## F_i in a-In-Ga-Zn-O (In:Ga:Zn = 2:1:1), site occupied as fluoride at defect charge -1, F lying 2.10 and 2.19 Å from two Zn cations and 2.26 Å from one In, electron chemical potential at the CBM, ½F2 reference state
HISS results
remark: a learned potential made the glass; not checked against measurements; one site in one model
defect formation energy, q = -1: -3.72 eV

## BI2 on B/Mo(110) at an B precoverage of 23.2 atoms/nm², slab cell with a surface area of 1.12 nm²
r2SCAN+rVV10//rev-vdW-DF2 results
remark: the same calculation in rev-vdW-DF2 missed its lab check on clean surfaces
ΔE_form with HI, BH3 and H2 gases as the energy reference: -2.84 eV

## Mo(HI)(NH)I adsorbed on the Mo/N-terminated (001) surface of β-Mo2N
RPBE//rev-vdW-DF2 results
remark: the same calculation in rev-vdW-DF2 missed its lab check; the program warned about an electronic state; some starts fell apart, so it may be short-lived
formation energy w.r.t. Mo(s) + HI(g) + NH3(g) + H2(g): -0.93 eV

## CH3C(C)CHC(C)CH3 on O/Ru(0001) at an O precoverage of 9.8 atoms/nm², slab cell with a surface area of 1.02 nm²
optB88-vdW//rev-vdW-DF2 results
remark: the same calculation in rev-vdW-DF2 missed its lab check on clean surfaces
formation energy relative to CH4(g) and H2(g): 6.07 eV
change in adsorption energy relative to the clean surface (positive = weaker binding): 1.28 eV